First-principles data

* monoclinic CaI₃SCN [P2₁/m]: hybrid DFT (HSE06) theoretical direct gap E_g^dir 1.81 eV
* tetragonal NbOBr₃ [P-42₁m]: r2SCAN+D4 total magnetic moment per atom 0.00 Bohr magnetons per atom
* tetragonal radium calcium germanide (RaCaGe) [P4/nmm]: r2SCAN+rVV10 density ρ 5.35 g cm⁻³, E_hull (compound itself excluded from the hull) -44 meV per atom, cohesive energy 3.31 eV atom⁻¹
* tetragonal Mg₃NiPt₂Sn₃ intermetallic [I-4m2], wavelength: 633, thickness: 10: DFT (r2SCAN) b* 16, chroma √(a*² + b*²) 16, α_sol (flat surface) 26 %, daylight transmittance at a film thickness of 10 nm 48 %, bandwidth of hyperbolic dispersion 0.00 eV, reflectance difference between polarizations at 633 nm 2 points
* orthorhombic potassium aluminum hydride (KAlH₄) [Ama2]: DFT (r2SCAN) density ρ 1.27 g cm⁻³, cohesive energy 2.55 eV atom⁻¹ [experiment: KAlH4 (Pnma): density = 1.24 g/cm³]
* K2IrC2 [P-3m1]: r2SCAN+rVV10 bandwidth of hyperbolic dispersion 2.86 eV, CIELAB lightness 71
* SrGe2S5 [Fd-3m]: r2SCAN+rVV10 formation energy -0.94 eV atom⁻¹
* orthorhombic potassium gold selenide (KAuSe) [Cmcm]: DFT (r2SCAN) optical permittivity ε_opt 4.63, lowest optical phonon frequency at Γ 20 1/cm, highest zone-centre vibrational frequency including the LO shift 240 1/cm
* monoclinic SbS₂ [C2/m]: DFT (r2SCAN) formation energy -0.23 eV atom⁻¹
* hexagonal LiReOs₄Ir₂ intermetallic [P-6m2]: DFT (r2SCAN) density ρ 19.74 g cm⁻³, E_hull (compound itself excluded from the hull) 105 meV per atom, cohesive energy 7.03 eV atom⁻¹, N(E_F) 0.67 per eV per atom
* cubic PtAg₃ intermetallic [Pm-3m]: PBEsol with the coupling to phonons electronic specific heat coefficient γ 4.13 mJ/(mol K²)
* orthorhombic Ba₂Bi₃ intermetallic [Immm]: r2SCAN+rVV10 bandwidth of hyperbolic dispersion 0.36 eV, chroma √(a*² + b*²) 2, CIELAB lightness 77, colour coordinate a* 1, b* 2, lowest plasma energy E_p over electric-field directions 1.04 eV
* monoclinic rubidium calcium indium chloride (RbCa₂InCl₆) [P2₁/m]: HSE06+D3 formation energy -2.29 eV atom⁻¹
* DySbOSe2 [Pmn21]: hybrid DFT (HSE06) (remark: 4f levels left out) theoretical direct gap E_g^dir 0.22 eV
* hexagonal CdOHBr [P6₃mc]: r2SCAN+rVV10 total magnetic moment per atom 0.00 Bohr magnetons per atom
* A15 IrV₃: DFT (r2SCAN) line resistivity at 8 nm linewidth and 300 K (square cross-section, r2SCAN) 31.7 micro-ohm cm